At the PBE level, GeSi7C7Sn [P3m1] (uniaxial [0001] strain of +0.5%) shows a computed band gap of 0.00 eV.
At the PBE level, Mg2Zn3O5 [Imm2] (uniaxial [100] strain of -4.5%) shows a computed band gap of 1.43 eV. Experimentally, Zn0.6Mg0.4O (alloy, wurtzite, P63mc) has an optical gap of 4.35 eV (film, 298 K, approximate, excitonic absorption edge, barrier layers, optical transmittance).
According to HSE06, rock-salt RbI has a computed band gap of 4.62 eV. In the lab, RbI (Fm-3m) shows a band gap of 6.24 eV (from Wannier series limit, n=1 and 2 lines, optical exciton series).
At the HSE06@PBE level, MgInAlO4 [Imma] shows a computed band gap of 4.08 eV.
According to HSE06@PBE, zinc-blende ZnS has a computed band gap of 3.14 eV. Experiment gives it a band gap of 3.7 eV (zincblende, 300 K).
According to PBE0@PBE, beta-Si3N4 (biaxial ε∥ = +2.25%, (11-20) plane) has a computed band gap of 6.03 eV. Experiment gives unstrained Si3N4 (amorphous) a band gap of 5.0 eV (298 K).
According to r²SCAN+rVV10, Ga2AlAs3 [P3m1] (+1.5% biaxial strain in the (0001) plane) has a computed band gap of 0.97 eV.
At the HSE06 level, YTaO4 [P21/c] shows a computed band gap of 4.22 eV. In the lab, YTaO4 (phase not stated) shows an optical gap of 5.0 eV (luminescence excitation spectrum).